{"formula": "beta-berlinite (aluminum phosphate)", "case": "hole-type charge carriers", "xc": "HSE06 with spin–orbit coupling", "Seebeck coefficient at 300 K (doping 1e+18 per cm³) [μV/K]": 795, "Seebeck coefficient at 300 K (doping 1e+19 per cm³) [μV/K]": 596, "Seebeck coefficient at 300 K (doping 1e+20 per cm³) [μV/K]": 399, "Seebeck coefficient at 300 K (doping 1e+21 per cm³) [μV/K]": 205}
{"formula": "ordered Hg₀.₅Cd₀.₅Se", "sg": "Pmn2₁", "case": "hole-type charge carriers", "xc": "r²SCAN with spin–orbit coupling", "remark": "The undoped crystal's own electrons and holes change the coefficient by 10 μV/K or more up to 10¹⁸ per cm³ at 300 K, up to 10¹⁹ at 600 K and up to 10²⁰ at 900 K, and the second set's often at heavier doping and lower temperature too. Those values, of which some even have their sign reversed, hang on the gap, and on giving electrons and holes the same relaxation time. r2SCAN usually makes a gap too narrow. HSE06 gives these bands a gap of 0.56 eV", "highest power factor over relaxation time (with a coefficient of at least 100 microvolt per K, 300 K) [×10¹⁰ W/(m K² s)]": 4.7, "highest power factor over relaxation time (with a coefficient of at least 100 microvolt per K, 600 K) [×10¹⁰ W/(m K² s)]": 18}
{"formula": "groutite (manganese oxyhydroxide)", "case": "temp. 300 K", "xc": "r²SCAN+U", "median free path (heat carriers) [nm]": 48, "median speed (heat carriers) [km/s]": 3.8, "median lifetime (heat carriers) [ps]": 11}
{"formula": "TaHfLaO₆", "sg": "P3̄1c", "case": "hole-type charge carriers", "xc": "HSE06 with spin–orbit coupling", "Seebeck coefficient at 300 K (doping 1e+18 per cm³) [μV/K]": 700, "Seebeck coefficient at 300 K (doping 1e+19 per cm³) [μV/K]": 502, "Seebeck coefficient at 300 K (doping 1e+20 per cm³) [μV/K]": 305, "Seebeck coefficient at 300 K (doping 1e+21 per cm³) [μV/K]": 120}